When the reaction In* + 3 F* + 2 HCOOH(g) → In vacancy + InF(HCOO)2(g) + 2 HF(g) at a top In atom (originally bonded to 3 O and 3 F) on F-terminated bixbyite In2O3(111) (3.4 F nm⁻²) (1.78 nm² supercell) is calculated with rev-vdW-DF2//r2SCAN+rVV10 (remark: r2SCAN+rVV10 missed its lab check on which materials etch), the overall reaction energy per atom removed is 4.58 eV.
We ran HSE06-D3(BJ)//r2SCAN+rVV10 on the etch step (*O)2SiF2 + HBr(g) → (*O)SiBrF2 + *OH (HBr breaking the Si-O back bond) on hydroxylated (0001) surface of α-quartz SiO2 with 9.7 geminal Si-OH groups per nm² (cell area 1.44 nm²) (remark: r2SCAN+rVV10 missed its lab check on barriers) and found that its activation barrier (from the adsorbed state) is 1.77 eV, its transition-state energy (relative to the separated reactants) is 1.24 eV and its reverse barrier is 0.58 eV.
We ran BEEF-vdW on rescaled rev-vdW-DF2 geometries on one B atom filling a single Co vacancy 0.2 Å beneath the Al/Co-terminated (110) facet of CoAl (remark: the same calculation in rev-vdW-DF2 missed its lab check on pure metals) and found that its substitution energy (B taken from gaseous BH3 minus 3/2 H2, Co returned to ferromagnetic solid Co) is 0.74 eV.
We ran r2SCAN+rVV10//rev-vdW-DF2 on the conversion of SiN* to N* + Si* on a PtSi(011) slab with Si termination (bulk axes b < a < c) (remark: not checked against measurements; the surface itself rearranges) and found that its reaction energy (each species adsorbed separately) is 0.97 eV.
We ran collision-limit rate theory on PBE0-D3(BJ)//ωB97X-D3(BJ) on the exchange reaction NbBr5(g) + AlCl3(g) → NbBr4Cl(g) + AlBrCl2(g) (remark: not checked against measurements; no saddle was found, and the real rate may be far lower) and found that its log10 of an upper bound on the rate constant in cm³ molecule⁻¹ s⁻¹ (100 °C, high-pressure limit) is -9.8, its log10 of an upper bound on the rate constant in cm³ molecule⁻¹ s⁻¹ (200 °C, high-pressure limit) is -9.7, its log10 of an upper bound on the rate constant in cm³ molecule⁻¹ s⁻¹ (300 °C, high-pressure limit) is -9.7 and its log10 of an upper bound on the rate constant in cm³ molecule⁻¹ s⁻¹ (400 °C, high-pressure limit) is -9.6.
When a Cl atom (bonded to Mo, and to Ru of the surface; one of 4 alike) of intact adsorbed MoCl5 on clean RuAl(110) surface (1.00 nm⁻² coverage) is calculated with PBEsol ΔSCF on r2SCAN+rVV10 geometries (remark: its lab check passed, but had no case like this; at best metastable, as a reacted form is lower), the core-level Cl 2p3/2 binding energy (from the Fermi level, calibrated to one measured line) is 198.44 eV.
We ran DFT-r2SCAN on InP (F-43m) with Si replacing 3.12% of the In atoms (6.1×10²⁰ cm⁻³) (neutral dopants in a periodic supercell, undoped r2SCAN+rVV10 lattice parameters) (remark: not checked against measurements; rough, as the carriers share unlike valleys) and found that its mean linear lattice strain if the cell were freed is -0.178 %, its linear lattice strain per dopant density is -2.90 Å³ and its calculated change in the band gap from the dopants' lattice strain alone is 0.031 eV.
We ran harmonic transition-state theory on r2SCAN+rVV10//rev-vdW-DF2 on the reaction Al(C2H5)2* + TaF5* → Al(C2H5)2F* + TaF4* on the Al-terminated Al3Ta(110) surface (remark: the same calculation in rev-vdW-DF2 missed its lab check on barriers) and found that its log10 of the forward rate constant in s⁻¹ (200 °C, per site at unit coverages) is 12.8, its log10 of the forward rate constant in s⁻¹ (300 °C, per site at unit coverages) is 12.6, its log10 of the forward rate constant in s⁻¹ (400 °C, per site at unit coverages) is 12.5 and its log10 of the backward rate constant in s⁻¹ (300 °C, per site at unit coverages) is 5.6.
When the reaction chain-C6* → 2 CCC* on Al-terminated γ-TiAl(110) (chain-C6: a chain of bare carbon atoms) is calculated with optB88-vdW//rev-vdW-DF2 (remark: the same calculation in rev-vdW-DF2 missed its lab check), the activation barrier from the adsorbed reactant is 1.36 eV.
When parallel bilayer GaSe with AbbA BccB stacking (stacking listed bottom to top, anions in uppercase, under an out-of-plane electric field D/ε0, positive pointing up, fixed atomic positions) is calculated with DFT (LDA) (remark: not checked against measurements), the calculated band gap at 2 V/nm is 1.536 eV.
We ran DFT-PBEsol on the solute element Ag at the (111)-oriented free surface of cubic nickel (Ni) (space group Fm-3m) (unreconstructed vicinal (557), A-type steps, 12.0 Å terraces, Ag substituting for a surface-layer Ni atom at the step foot, one per 7.3 Å of step length) and found that its height above the unrelaxed step edge is -1.59 Å, its offset from the unrelaxed step edge towards the lower terrace is 1.53 Å and its shortest Ag-Ni distance is 2.46 Å.
When the reaction [CHO2]* + Ru(tmm)(CO)3 → [CHO2]Ru(tmm)(CO)2* + CO (Ru(tmm)(CO)3 = tricarbonyl(trimethylenemethane)ruthenium) at a full inhibitor layer of HCOOH (bound by HCOOH → CHO2* + ½ H2; 5.6 per nm²) on clean TiN(100) surface (1.78 nm² slab cell, gas phase at 10 Pa) is calculated with transition-state theory on optB88-vdW//r2SCAN+rVV10 (remark: not checked against measurements; from a constrained structure, not a true saddle; with estimated vibrations), the log10 of the net rate per site in s⁻¹, ignoring competing reactions (150 °C) is -20.8, the log10 of the net rate per site in s⁻¹, ignoring competing reactions (250 °C) is -17.0 and the log10 of the net rate per site in s⁻¹, ignoring competing reactions (350 °C) is -14.3.
When the silicon self-interstitial in beta-trisilicon tetranitride (space group P6_3/m) (q = -3, C3h) is calculated with RPBE at r2SCAN's lattice, the mean distance from Si to 3 Si neighbours (for the defect's Si) is 2.351 Å.
We ran transition-state theory on optB88-vdW//r2SCAN+rVV10 on MoO2Cl2 adsorbed on a full inhibitor layer of trichloro(propyl)silane (bound by Si(nPr)Cl3 → SiC3H7* + 3 Cl*; 2.0 per nm²), less one molecule per cell, on clean (110) surface of molybdenum (1.54 nm² slab cell, gas phase at 10 Pa) (remark: not checked against measurements; the inhibitors move aside, over an unknown barrier; the reference layer relaxed to a lower form; with estimated vibrations) and found that its log10 of the equilibrium fractional coverage by the intact molecule, ignoring reactions (400 °C) is 0.0.
We ran CCSD(T)//ωB97X-D3(BJ) on the gas-phase ion-pair formation e⁻ + Se(tBu)Cl → Se(tBu)⁺ + Cl⁻ + e⁻ (remark: not checked against measurements) and found that its thermochemical threshold energy at 0 K is 7.62 eV.
We ran HSEsol on substitutional zinc on the silicon site in orthorhombic disilicon dinitride oxide (Si2N2O) (space group Cmc2_1) (lowest-energy structure taken separately for each charge) (remark: not checked against measurements) and found that its lowest principal value of the elastic dipole (positive if it expands the crystal) (charge -2, Fermi level at the valence band top) is 8.9 eV, its middle principal value of the elastic dipole (positive if it expands the crystal) (charge -2, Fermi level at the valence band top) is 13.3 eV and its highest principal value of the elastic dipole (positive if it expands the crystal) (charge -2, Fermi level at the valence band top) is 17.3 eV.
We ran LAK on r2SCAN geometries on a Zn atom (bonded to 4 O; 3.78 Å from the defect) at an O vacancy (charge +2; the missing O was bonded to 1 Ga and 3 Zn; nearest metals Zn at 2.2 Å, Zn at 2.4 Å, Ga at 2.4 Å, Zn at 2.6 Å and Ga at 3.1 Å) in a-In–Ga–Zn–O with cation ratio In:Ga:Zn = 1:1:4 (remark: such values missed their lab check; a learned potential made the glass) and found that its quadrupole coupling C_Q of ⁶⁷Zn is -5.8 MHz.
When the etch step (*Ge)SiF3 + H(g) → *Ge• + SiHF3(g) (H• breaking the last Si-Ge back bond, from the Si side; once the site has reacted with 2 F2) on Si0.5Ge0.5(100)-(2×1), with one F on each dimer atom (at a site where one Si atom starts bonded to F at 1.56, F at 1.59, F at 1.59, Ge at 2.36 Å, 1.22 nm² cell) is calculated with r2SCAN+rVV10 (remark: one random arrangement of the alloy), the zero-point correction to the adsorption energy before reaction is 0.03 eV and the zero-point correction to the reaction energy (from the separated reactants to the separated products) is 0.20 eV.
We ran LAK on r2SCAN geometries on a Ga atom (bonded to 4 O; 3.97 Å from the defect) at an O vacancy (charge +2; the missing O was bonded to 1 In, 1 Ga and 1 Zn; nearest metals Ga at 1.7 Å, Zn at 2.4 Å, In at 2.9 Å, Zn at 3.1 Å and In at 3.6 Å) in a-InGaZnO4 (cooling rate 270 K/ps) (remark: such values missed their lab check; a learned potential made the glass; the structure isn't a minimum in HSE06) and found that its quadrupole coupling C_Q of ⁷¹Ga is 16.9 MHz.
When the exchange reaction SiF4(g) + Si2H6(g) → SiHF3(g) + SiH3SiH2F(g) is calculated with ωB97M-V//ωB97X-D3(BJ) (remark: not checked against measurements), the activation enthalpy at 298 K (from separated reactants, singlet path) is 166.3 kJ/mol.
We ran scalar-relativistic LDA on the isolated neutral Cl–Sr diatomic system (lowest electronic state obtained, classical binary collision, repulsive part of the potential only, energy in the centre-of-mass frame) (remark: not checked against measurements) and found that its momentum-transfer cross section (at 100 eV) is 4.18 Å², its momentum-transfer cross section (at 300 eV) is 2.45 Å², its momentum-transfer cross section (at 1000 eV) is 1.17 Å² and its momentum-transfer cross section (at 3000 eV) is 0.559 Å².
When gaseous Mo(C16H20)(Me)2 (C16H20 has SMILES CC(C)(c1ccc[cH-]1)C(C)(C)c1ccc[cH-]1) (from the crystal with space group P21/c, 4 formula units per primitive cell, hypothetical packing copied from the W analogue) is calculated with rev-vdW-DF2, the dipole moment is 3.00 D and the mean Mo-C bond length is 2.296 Å.
We ran rev-vdW-DF2 on CCC adsorbate on the silicon-terminated (112) face of tetragonal-phase WSi2 (remark: this method missed its lab check; the surface itself rearranges) and found that its formation energy (against CH4(g) and H2(g)) is 5.26 eV.
We ran r2SCAN+rVV10 on the reaction Si-Si + NH3 → Si-NH2 + H-Si of one molecule with one Si-Si bond in non-crystalline SiC hydrogenated to 42 at.% H (cell formula Si40C44H60) (at one 2.47 Å bond picked for a low transition state, with the attacked Si bonded to 3 C and 1 Si, and the leaving Si to 3 C and 1 Si at angles of 101°, 110° and 119° to the bond, at the transition state) (remark: the glass is a bond-switching model) and found that its Bader charge of the attacked Si is 2.74 e, its Bader charge of the leaving Si is 1.54 e, its Bader charge of the molecule's N is -1.49 e and its Bader charge of the transferred H is 0.42 e.